## Mg2CdZnO4 in Cm, No. 8, (010)-oriented surface, thickness t = 6.7 Å
DFT (LDA) results
remark: doubtful: it includes the strain energy of another functional's geometry
surface energy: 1.4 J/m2

## HfCoSi in Pnma, No. 62, (001)-oriented surface, thickness t = 14.0 Å
SevenNet-0 (machine-learned potential) results
surface energy: 2.3 J/m2

## Ba2SeTe in Pmmn, No. 59, (010)-oriented surface, thickness t = 13.5 Å
DFT (r2SCAN) results
surface energy: 0.3 J/m2

## MgVO3 in Cmcm, (010) surface, 10.1 Å film
DFT-PBEsol results
surface energy: 0.8 J/m2

## CaZn2Al2 in I4/mmm, No. 139, (100)-oriented surface, thickness t = 8.2 Å
PET-OMat-S (machine-learned potential) results
surface energy: 0.9 J/m2

## YCuSTe in P21/c, (010) surface, 7.4 Å film
r²SCAN+SOC results
remark: doubtful: it includes the strain energy of another functional's geometry
surface energy: 0.8 J/m2

## KTlCl4 in I41/a, (001) surface, 11.3 Å film
PET-OMAD-S (machine-learned potential) results
surface energy: 0.1 J/m2

## Al5P2As3 in C2, No. 5, (100)-oriented surface, thickness t = 8.8 Å
BEEF-vdW results
remark: doubtful: it includes the strain energy of another functional's geometry
surface energy: 1.5 J/m2

## Hf4AuGeN2 in P-6m2, No. 187, (11-20)-oriented surface, thickness t = 4.8 Å
DFT (LDA) results
remark: doubtful: it includes the strain energy of another functional's geometry
surface energy: 2.3 J/m2

## Mg2Cd3S5 in I-4m2, No. 119, (100)-oriented surface, thickness t = 4.1 Å
SOGGA results
remark: doubtful: it includes the strain energy of another functional's geometry
surface energy: 0.4 J/m2

## Sc2BiSbO8 in Cmmm, No. 65, (010)-oriented surface, thickness t = 10.4 Å
SevenNet-l3i5 (machine-learned potential) results
surface energy: 0.6 J/m2

## SrLa2Cu6 in P6/mmm, (10-10) surface, 6.4 Å film
DFT (r2SCAN) results
surface energy: 1.2 J/m2

## SrNiGe2 in Cmmm, (100) surface, 4.1 Å film
WC results
remark: doubtful: it includes the strain energy of another functional's geometry
surface energy: 1.1 J/m2

## Ru4Pt in P6_3/mmc, No. 194, (10-10)-oriented surface, thickness t = 9.4 Å
rMS-RPBEl results
remark: doubtful: it includes the strain energy of another functional's geometry
surface energy: 2.9 J/m2

## BaCo2Ga5 in Immm, No. 71, (100)-oriented surface, thickness t = 4.0 Å
r²SCAN+rVV10 results
surface energy: 1.2 J/m2

## Pd4AuCu in P4/mmm, No. 123, (110)-oriented surface, thickness t = 11.7 Å
r²SCAN+SOC results
remark: doubtful: it includes the strain energy of another functional's geometry
surface energy: 1.7 J/m2

## Cd2Zn3S4Se in Imm2, (100) surface, 7.9 Å film
hybrid DFT (HSE06) results
surface energy: 0.4 J/m2

## RbTlCdSe2 in C2/m, No. 12, (010)-oriented surface, thickness t = 6.6 Å
hybrid DFT (HSE06) results
remark: doubtful: it includes the strain energy of another functional's geometry
surface energy: 0.3 J/m2

## Ba4SrAu in P2_1/m, No. 11, (010)-oriented surface, thickness t = 16.7 Å
hybrid DFT (HSE06) results
remark: doubtful: it includes the strain energy of another functional's geometry
surface energy: 0.3 J/m2

## Fr4RbBr5 in Immm, (100) surface, 5.1 Å film
DFT-PBEsol results
surface energy: 0.2 J/m2

## KAsF6 in C2/m, No. 12, (010)-oriented surface, thickness t = 11.5 Å
hybrid DFT (HSE06) results
surface energy: 0.1 J/m2

## K2HOBr in P2_1/m, No. 11, (010)-oriented surface, thickness t = 8.4 Å
DFT-PBEsol results
surface energy: 0.3 J/m2

## InSbTe4 in C2/m, No. 12, (010)-oriented surface, thickness t = 6.5 Å
DFT (r2SCAN) results
remark: doubtful: it includes the strain energy of another functional's geometry
surface energy: 0.2 J/m2

## MgZr2Sn in I4/mmm, No. 139, (100)-oriented surface, thickness t = 8.6 Å
hybrid DFT (HSE06) results
remark: doubtful: it includes the strain energy of another functional's geometry
surface energy: 1.4 J/m2

## perovskite RbCuF3 in I4/mcm, No. 140, (100)-oriented surface, thickness t = 11.8 Å
r²SCAN+SOC results
remark: doubtful: it includes the strain energy of another functional's geometry
surface energy: 0.4 J/m2

## Ga3Al2As3Sb2 in Cm, No. 8, (010)-oriented surface, thickness t = 4.1 Å
PET-MAD-S 1.6 (machine-learned potential) results
surface energy: 0.6 J/m2

## TiVMoCo in P4mm, No. 99, (110)-oriented surface, thickness t = 4.3 Å
MACE-MPA-0 (machine-learned potential) results
surface energy: 2.1 J/m2

## Sc2Pd2Sn in R-3m, No. 166, (0001)-oriented surface, thickness t = 9.8 Å
r²SCAN+SOC results
surface energy: 1.4 J/m2

## Ta2MoCo in P4/mmm, (110) surface, 6.7 Å film
DFT-PBEsol results
surface energy: 2.7 J/m2

## CaSn2S3 in I4/mmm, No. 139, (110)-oriented surface, thickness t = 5.7 Å
DFT (r2SCAN) results
remark: doubtful: the reference from which the result counts may be unsound
surface energy: 0.1 J/m2

## Zr4CoPd in P4/mcc, (101) surface, 8.3 Å film
optPBE-vdW results
remark: doubtful: it includes the strain energy of another functional's geometry
surface energy: 1.8 J/m2

## Bi3SeS3 in P2_1/m, No. 11, (010)-oriented surface, thickness t = 9.6 Å
mBEEF results
remark: doubtful: it includes the strain energy of another functional's geometry
surface energy: 0.2 J/m2